crystal & symmetry & system & theory & remark & result \\
\hline
ordered In$_{0.75}$Al$_{0.25}$As & P-43m, no. 215 & In-site Au, ordered alloy & DD-RSH-CAM & - & zero-phonon line for hole capture in charge state -1 0.58 eV; relaxation energy for hole capture in charge state -1 0.10 eV; luminescence peak if a centre of charge -1 captures a hole radiatively 0.48 eV; photoluminescence linewidth at room temperature for recombination of a valence-band hole with the defect in charge state -1 0.17 eV \\
amorphous oxide of In and Zn in the atomic ratio 1:2 & - & In atom (bonded to 5 O; to 6 O without the defect; 2.42 Å from the defect) at an O vacancy with one H 2.4 Å away (charge -1; as H on metal; the missing O was bonded to 2 In and 2 Zn; the metals nearest to the vacant site are In at 1.8 Å, Zn at 2.2 Å, In at 2.4 Å, Zn at 2.4 Å and Zn at 3.5 Å) & HSE06 on r2SCAN geometries & such values missed their lab check, which had only other elements; a learned potential made the glass; it may ionize in a larger cell; metals trap two of the electrons, and in HSE06 such forms are almost never as stable as charge +1 & ¹¹⁵In NQCC (C_Q) 235 MHz \\
uncovered (110) face of molybdenum & - & band of the in-plane vibration of H bonded to three Mo (mixed with the up-and-down vibration of H bonded to three Mo; the 3rd highest in wavenumber of 3 such; 2 modes per cell) at the reacting site before the step SiH2* → SiH* + H* (earlier: SiH4 dissociates at its bond to H, then the fragment gives H to the face), cell area 1.1 nm² & PBEsol & not checked against measurements & infrared band strength per cell for out-of-plane polarisation 0.2 km/mol \\
O vacancy with added 2 H near the interface of SiO2 on the polar faces of 4H-SiC & - & depth 2.6 Å from interface 1 into amorphous SiO$_2$, 4H-SiC Si face (0001) & HISS & one site in one model; shallow levels aren't counted; includes a wider rearrangement of the stack; its rebonding leaves an atom further out short of a bond & thermodynamically stable charge state with E$_F$ at the 4H-SiC valence band maximum 2 e; q at E$_F$ = E$_{CBM}$ (4H-SiC) 0.00 e \\
WO3 & P21/c & interstitial Ni & DD-RSH-CAM & a lower state may be missing; a further charge may be stable; this method missed its lab check & maximum stable charge state, q$_{max}$ 4 e; lowest stable charge state 0.00 e \\
monoclinic HfO$_2$ & - & O vacancy adjacent to Hf-site Sr, charge +1, spin 1/2, on the O site with 3 Hf at a mean 2.08 Å, about C1 symmetry, nucleus: Hf with 7 O at 2.04 to 2.26 Å, 2.21 Å from the atom with the most spin & DD-PBE0 on HSE06 geometries & this charge is never the stable one & integrated spin magnetization in the atom's Voronoi volume -0.008 electrons \\
2×1-reconstructed Si$_{0.5}$Ge$_{0.5}$(100) with one H on each dimer atom, modified by adding O at 1.6 per nm² & - & recoil ejection of SiO2 from the surface, kick along the outward normal to the group SiO2 as a whole with ligands that it shared with its neighbours, which has 1 Si-Si, 1 Si-Ge and 2 O-Si bonds to the surface and whose Si lies 2.70 Å below the highest atom, 1.22 nm² cell at 0 K, one trajectory after a recoil of 13.35 eV, the departing fragment being the kicked atoms with any ligands that hung on them, less any that have broken away & r2SCAN molecular dynamics & - & vertical rise of the escaping fragment at 8.24 fs 0.52 Å; vertical rise of the escaping fragment at 17.07 fs 1.01 Å; vertical rise of the escaping fragment at 28.91 fs 1.54 Å; vertical rise of the escaping fragment at 42.41 fs 2.03 Å; vertical rise of the escaping fragment at 58.91 fs 2.52 Å; vertical rise of the escaping fragment at 78.41 fs 3.02 Å \\
aqueous-phase ligand substitution step [Zr(OH)$_2$(H$_2$O)$_6$]²⁺ + C$_6$H$_6$O ⇄ [Zr(C$_6$H$_5$O)(OH)(H$_2$O)$_6$]²⁺ + H$_2$O & - & ligand, in any protonation state: phenolate & r2SCAN-D4/SMD//B3LYP-D4 with no outer waters & not checked against measurements, and ωB97M-V/SMD's mean absolute error on binding constants is 9.3 log units & logarithm of the equilibrium constant (log_10 K) at 25 °C 0.9 \\
antipolar orthorhombic (Pbca) HfO$_2$ co-doped with 3.12 cat.% Mg and 3.12 cat.% Mo & - & fully relaxed Hf$_{30}$MgMoO$_{64}$ supercell, one special quasi-random structure & r2SCAN+rVV10 & - & CN_eff(Mg) 6.3; mean bond distance of Mg to its bonded neighbours 2.161 Å; CN_eff(Hf) 6.8; mean bond distance of Hf to its bonded neighbours 2.130 Å; CN_eff(Mo) 6.4; mean bond distance of Mo to its bonded neighbours 1.976 Å \\
the aqueous cleavage of the Si-O bond of Si(CF3)(OH)2-OSiH3 (a cluster model of a low-k film or a silane's monolayer) by H3PO4 & - & 3 further explicit waters, etchant at 1 mol/L, an alternative to the lowest path found, associative path & ωB97M-V/SMD//B3LYP-D4 & this method missed its lab check & Gibbs free energy barrier at 25 °C (largest rise from the reactants or any preceding minimum) 48.4 kJ/mol \\
a-In–Ga–Zn–O with cation ratio In:Ga:Zn = 2:3:1 & - & O atom (bonded to 2 In and 1 Zn; 3.25 Å from the defect) at an O vacancy with one H 6.0 Å away (charge -1; as H on metal; the missing O was bonded to 1 In and 2 Ga; the metals nearest to the vacant site are In at 2.0 Å, Zn at 2.3 Å, Ga at 2.5 Å, Ga at 3.0 Å and In at 3.1 Å) & r2SCAN & not checked against measurements; a learned potential made the glass; it may ionize in a larger cell; metals trap two of the electrons, and in HSE06 such forms are almost never as stable as charge +1; without the cell's charged background, about 0.2 eV higher per unit of positive charge; with the core hole its sign may differ & initial-state O 1s core-level shift (CLS) from the mean O binding energy in the defect-free film -0.37 eV; initial-state oxygen 1s core-electron binding energy minus that of the same atom without the defect -0.27 eV \\
amorphous In-Ga-Zn oxide (In:Ga:Zn = 3:2:1) & - & In atom (with a share of the trapped electrons; neighbours O at 2.12, 2.18, 2.20 and 2.32 Å; nearest metal Ga at 2.68 Å; 2.12 Å from the defect) at an O vacancy (charge 0; the missing O was bonded to 2 In, 1 Ga and 1 Zn; nearest metals Ga at 1.5 Å, In at 2.1 Å, In at 2.6 Å, Zn at 2.9 Å and Zn at 3.0 Å) & HSE06 on r2SCAN geometries & such values missed their lab check, which had only other elements; a learned potential made the glass & ¹¹⁵In NQCC (C_Q) -233 MHz; η$_Q$ 0.69 \\
polar orthorhombic Hf$_{0.5}$Zr$_{0.5}$O$_2$ (space group 29) with cation-site Sr at 3.12% and compensating O vacancies on 1.56% of the O sublattice & - & (001) film with ε$_{xx}$ = ε$_{yy}$ = -1% in the film plane, one Zr$_{16}$Hf$_{15}$SrO$_{63}$ SQS supercell, homogeneous reversal, former spacer layers carrying the polarization afterwards and former polar layers acting as spacers & r2SCAN+rVV10 & - & anion switching displacement relative to the cations (mean) 0.551 Å; path-averaged Z* per anion -2.00 e \\
α-cristobalite SiO$_2$(101) slab bearing 4.9 single silanols (≡Si-OH) per square nanometer of surface & - & band of the Si-O stretch of OH bonded to Si (one mode per cell) at the reacting site after the step La-O-H* + Hf(NMe2)4 → La-O-Hf(NMe2)3* + HNMe2 (earlier: LaCp3 binds at O-H and loses Cp as CpH, then H2O replaces the grafted group's Cp with OH, releasing CpH (twice)), cell area 1.6 nm² & r2SCAN+rVV10 & other bonds also changed, which the equation doesn't show; the product may have lower forms & average length of the bonds undergoing the stretching vibration 1.641 Å; Cartesian interatomic force constant along the bond 24.4 eV/Å²; weight of the assigned motion in the band 79 % \\
additional N atom in a-TaC & - & one simulation cell, preferred (lowest-energy) site, with Ta at 2.09, 2.10, 2.21, 2.23, 2.45 Å, ZPE neglected & RPBE on rescaled r2SCAN geometries & not checked against measurements; the glass itself settled at a site, which makes this unsure; a cell of the glass isn't fully settled; a most stable site has a host atom moved to another place, and a lower one may have been missed; a learned potential made the glass & incorporation energy per atom at the most stable site (N$_2$ gas reference) -1.73 eV \\
three-step thermal ALD of Ti₅Si₃ with TiI₄, SiCl₄ and H₂ pulses, in that order, on Ti₅Si₃(0001) with mixed Si–Ti termination & - & doses: 10 Pa for 2 s then 100 Pa for 10 s then 100 Pa for 10 s, with 5 s purges & a mean-field microkinetic model on rev-vdW-DF2 (worse than guessing on published processes) & this model missed its lab check; some by-products' volatility is assumed; no growth of Ti5Si3, with solid TiCl3 favoured; that may be false, as this functional puts deposition too far uphill & net number of Si atoms deposited per unit area per cycle at 100 °C 0.00 atoms/nm²; net number of Ti atoms deposited per unit area per cycle at 100 °C 0.00 atoms/nm² \\